First-principles data

cubic Ag₃Sb (space group Pm-3m)
functional: PET-OMat-S (machine-learned potential)
lowest zone-centre optic mode frequency (negative when imaginary): 78.59 1/cm

TaMo3CN (space group Cm)
functional: PET-OMat-S (machine-learned potential)
lowest zone-centre optic mode frequency (negative when imaginary): 117.8 1/cm

hexagonal ordered Ta₀.₅Nb₀.₅N (space group P-6m2)
functional: optB88-vdW
lowest zone-centre optic mode frequency (negative when imaginary): 175.9 1/cm

tetragonal Al₇Ni (space group I4/mmm)
functional: r2SCAN
lowest zone-centre optic mode frequency (negative when imaginary): 91.81 1/cm